First-principles data

| Formula | Space group | Theory | Result |
|---|---|---|---|
| Ca2AsAt | #166 | r2SCAN+rVV10 shifted to the HSE06 gap | refractive index at 589 nm (across c) 2.87; refractive index at 589 nm (along c) 2.79 |
| C12H10BiI3N2 | P-1 | r2SCAN+rVV10 | energy above hull 204 meV/atom; cohesive energy 4.78 eV/atom; density 3.08 g/cm³; formation energy with spin-orbit coupling -0.045 eV/atom |
| Y6NiSn2 | #189 | r²SCAN | states at Fermi level with spin-orbit coupling 0.62 per eV per atom |
| Sc4Co3Pt | R-3m | r²SCAN | states at the Fermi level 0.35 per eV per atom |
| Y6Ir5Zn | #71 | r²SCAN | volume 20.3 Å³/atom |
| Ca2YAg3 | #65 | r²SCAN | mean Bader charge (Ca) 1.34 e; mean Bader charge (Y) 1.58 e; mean Bader charge (Ag) -1.42 e |
| Ba3In2TeO9 | #71 | r2SCAN shifted to the HSE06 gap | refractive index at long wavelengths 2.01; electronic permittivity 4.04; refractive index at 589 nm 2.08; birefringence at long wavelengths 0.012; birefringence at 589 nm 0.004; onset of direct absorption at 1 per μm 2.79 eV |
| MnS5F | #1 | HSE | theoretical band gap 0.20 eV |
| Ta3Nb4Mo2 | C2/m | r²SCAN | permittivity at 633 nm (ε1) -1.9; permittivity at 633 nm (ε2) 21 |
| Ni3IrGa | #14 | r²SCAN | magnetisation 0.35 T; spin polarisation at Fermi level -28 % |
| MgNiAs | #166 | r²SCAN | mean Bader basin volume (Mg) 5.8 Å³; mean Bader basin volume (Ni) 14.1 Å³; mean Bader basin volume (As) 26.7 Å³ |
| salesite Cu(IO3)(OH) | - | r2SCAN+rVV10 | hole mass (along b) 5.6 m_e; hole mass (along a) 8.6 m_e; hole mass (along c) 35 m_e |